First-principles data

compound & space group & case & experimental value & theory & remark & result \\
\hline
VPt$_3$ & Pm$\bar{3}$m & -1.5% biaxial strain parallel to (111) & unstrained VPt3 (phase not stated): ordered moment = 1 μB (for V, 1.7 K, atomically ordered) & WC & - & electronic density of states near the Fermi level (within about 0.2 eV) 1.099 states/eV per atom; ⟨v$_F$⟩ 2.607 10⁵ m/s; near-E$_F$ spin polarization 72.38 %; maximum local spin moment 1.404 μB \\
PtNiGe$_3$ & P3m1 & - & - & AM05 & - & electronic density of states near the Fermi level (within about 0.2 eV) 0.481 states/eV per atom \\
rock-salt hafnium(IV) carbide & - & -3% strain applied along the [001] axis & - & GGA-PBE & - & electronic density of states near the Fermi level (within about 0.2 eV) 0.138 states/eV per atom; energy difference ΔE with respect to the unstrained lattice 19.27 meV/atom; uniaxial tensile stress (negative in compression) -16.80 GPa \\
Nb2B & P-3m1 & on the lattice of Nb2C & - & GGA-PBEsol & - & electronic density of states near the Fermi level (within about 0.2 eV) 0.612 states/eV per atom; ⟨v$_F$⟩ 4.176 10⁵ m/s; unscreened plasma energy averaged over polarisation directions 4.868 eV; Drude plasma frequency for light polarized in the basal plane 5.348 eV; c-axis Drude plasma frequency 3.728 eV; orientationally averaged ρλ figure of merit 9.743 10⁻¹⁶ Ω m² \\
IrO2 & P42/mnm & -1.5% uniaxial strain along [001] & - & revTPSS & - & electronic density of states near the Fermi level (within about 0.2 eV) 0.468 states/eV per atom \\
SnCuO2 & - & sheet, +4.5% uniaxial strain in its plane, at right angles to a shortest lattice vector & - & DFT-LDA & doubtful & electronic density of states near the Fermi level (within about 0.2 eV) 0.340 states/eV per atom \\
TiNbN2 & P4/mmm & -1.5% biaxial strain in the (001) plane & - & GGA-PBE & - & electronic density of states near the Fermi level (within about 0.2 eV) 0.464 states/eV per atom; ⟨v$_F$⟩ 7.668 10⁵ m/s; energy difference ΔE with respect to the unstrained lattice 10.49 meV/atom; average in-plane stress (σ$_{xx}$ + σ$_{yy}$)/2 (tensile > 0) -10.76 GPa \\
Pt$_2$TaSi & Pmc2$_1$ & ε = +1.5% along [001], all other strain components zero & - & GGA-PBE & - & electronic density of states near the Fermi level (within about 0.2 eV) 0.512 states/eV per atom; energy difference ΔE with respect to the unstrained lattice 1.988 meV/atom; uniaxial tensile stress (negative in compression) 2.479 GPa \\
SbNbS4 & P3m1 & on the lattice of SbVS4 & - & PBE+D3(BJ) & - & electronic density of states near the Fermi level (within about 0.2 eV) 0.593 states/eV per atom \\
Fe$_2$AgCo & Cmmm & - & - & GGA-PBEsol & - & electronic density of states near the Fermi level (within about 0.2 eV) 0.576 states/eV per atom; near-E$_F$ spin polarization -45.38 %; maximum local spin moment 2.725 μB \\
D03 Fe$_3$Ga & Fm$\bar{3}$m & using the Fe$_3$Al cell parameters & unstrained Fe3Ga (Fm-3m): ordered moment = 2.18 μB (for Fe, 298 K, site D) & GGA-PBEsol & - & electronic density of states near the Fermi level (within about 0.2 eV) 0.903 states/eV per atom; ⟨v$_F$⟩ 2.546 10⁵ m/s; near-E$_F$ spin polarization -42.58 %; maximum local spin moment 2.426 μB \\
WMoO6 & P4/mmm & at 5 GPa & - & DFT-LDA & doubtful & electronic density of states near the Fermi level (within about 0.2 eV) 0.088 states/eV per atom \\
Hf$_4$NbN$_5$ & I4/mmm & +3% biaxial strain parallel to (001) & - & GGA-PBEsol & - & electronic density of states near the Fermi level (within about 0.2 eV) 0.363 states/eV per atom; energy difference ΔE with respect to the unstrained lattice 39.99 meV/atom; average in-plane stress (σ$_{xx}$ + σ$_{yy}$)/2 (tensile > 0) 17.97 GPa \\
HfV & P-6m2 & - & - & GGA-PBE & - & electronic density of states near the Fermi level (within about 0.2 eV) 1.385 states/eV per atom; ⟨v$_F$⟩ 2.412 10⁵ m/s; near-E$_F$ spin polarization 48.72 %; maximum local spin moment 0.959 μB \\
Mn2AlAs3 & P-6m2 & at 3 GPa & - & r²SCAN & - & electronic density of states near the Fermi level (within about 0.2 eV) 0.363 states/eV per atom; near-E$_F$ spin polarization 21.72 %; maximum local spin moment 3.388 μB \\
CuAl$_3$ & P4/mmm & - & - & GGA-PBEsol & - & electronic density of states near the Fermi level (within about 0.2 eV) 0.300 states/eV per atom; Hill-averaged shear modulus G$_H$ 56.69 GPa; Hill Young's modulus E$_H$ 144.3 GPa; Poisson's ratio ν$_H$ in the Hill approximation 0.273; speed of sound (longitudinal, polycrystalline) 6.640 km s⁻¹; isotropic aggregate V$_S$ 3.712 km s⁻¹ \\
NaBi$_2$ & Fd$\bar{3}$m & - & - & r²SCAN & doubtful & electronic density of states near the Fermi level (within about 0.2 eV) 0.341 states/eV per atom \\
BaNbS3 & P63/mmc & - & - & GGA-PBEsol & - & electronic density of states near the Fermi level (within about 0.2 eV) 0.332 states/eV per atom; Hill-averaged shear modulus G$_H$ 15.39 GPa; Hill Young's modulus E$_H$ 42.30 GPa; elastic stiffness constant C$_{11}$ 89.21 GPa; elastic stiffness constant C$_{12}$ 38.21 GPa; elastic stiffness constant C$_{13}$ 25.14 GPa \\
Mo$_2$RhNiAl$_4$ & R$\bar{3}$m & under 4 GPa pressure & - & DFT-LDA & - & electronic density of states near the Fermi level (within about 0.2 eV) 1.048 states/eV per atom \\
MoAl3 & I4/mmm & +1.6% uniaxial strain along [110] & - & r²SCAN & - & electronic density of states near the Fermi level (within about 0.2 eV) 0.706 states/eV per atom; ⟨v$_F$⟩ 3.359 10⁵ m/s; energy difference ΔE with respect to the unstrained lattice 3.380 meV/atom; uniaxial tensile stress (negative in compression) 4.537 GPa \\
ScGeSbTe$_4$ & R3m & -2% biaxial strain parallel to (0001) & - & rVV10 & doubtful & electronic density of states near the Fermi level (within about 0.2 eV) 0.067 states/eV per atom \\
SrNbO$_3$ & Cmcm & - & - & GGA-PBEsol & - & electronic density of states near the Fermi level (within about 0.2 eV) 0.340 states/eV per atom; ΔE (vs. Pm$\bar{3}$m phase) 125.8 meV/atom \\
Bi4SeTe5 & Cm & at 4 GPa & - & r2SCAN+D3(BJ) & - & electronic density of states near the Fermi level (within about 0.2 eV) 0.037 states/eV per atom \\
PdTaNbSe$_6$ & - & ultrathin sheet, under an in-plane biaxial strain of +1.2% & - & GGA-PBE & - & electronic density of states near the Fermi level (within about 0.2 eV) 0.143 states/eV per atom; energy difference ΔE with respect to the unstrained lattice 3.114 meV/atom; average in-plane stress (tensile positive) 1.061 N/m \\